Cd(0001) on Sr-ended SrVO3(001) (cubic perovskite structure) was studied in r2SCAN+rVV10, where its ideal work of separation equals 0.72 J m⁻² and its metal–substrate work of adhesion Wa (not exceeding 2σ_metal) equals 0.72 J m⁻². Pd (001) on wurtzite-structured AlN (10−10) was studied in r2SCAN+rVV10, where its interlayer distance at the interface equals 2.03 Å. Within r2SCAN with hybrid band edges, 4H-SiC covered by amorphous Sc0.7Hf0.3ON0.43 (remark: a learned potential made the glass) is found to have a valence-edge offset (barrier for holes) of 0.972 eV. Within r2SCAN+rVV10, hexagonal Cr2AlC (10-10) on an orthorhombic BaPdS2 (110) substrate is found to have a shortest interfacial contact distance of 2.31 Å and an interface dipole Δ of 1.52 eV. Within HSE06, Ga_Si at the graded SiO2/Si(111) interface (1.95×10¹⁴ atoms/cm²) (remark: an idealized interface; this method failed its lab check) is found to have an impurity energy at the interface relative to the Si interior of -0.06 eV. cubic LiZn (100) on a cubic ZrRh3 (100) substrate was studied in r2SCAN+rVV10, where its ideal work of separation equals 3.32 J m⁻², its shortest interfacial contact distance equals 2.48 Å and its contact potential across the interface equals -1.42 eV. Within r2SCAN+rVV10 with HSE06 band edges, P63/mmc NiAs(10-10) on P-3c1 Mg4Nb2O9(0001) (remark: this method failed a lab check: a barrier's change between two metals on one substrate) is found to have an electron Schottky barrier of 3.69 eV and a hole Schottky barrier of 1.55 eV. Within r2SCAN+rVV10, γ′-Cu3Al (100) on a cubic GaAs (110) substrate (remark: this method failed a lab check: work of separation) is found to have an ideal work of separation of 1.40 J m⁻².